Computed values

formula, symmetry, case, method, cleavage energy [J m⁻²]
ordered MoS0.25Te1.75, Pm, "2D sheet, 2 ML", PBE+D3(BJ), 0.59